crystal & space group & method & remark & energy relative to the composition-weighted average of In2CrO6 and Sc2CrO6 in their I-42m forms [meV/atom] \\
\hline
Sc3InCr2O12 & Amm2, orthorhombic & LAK & doubtful: it includes the strain energy of another functional's geometry & 7.956 \\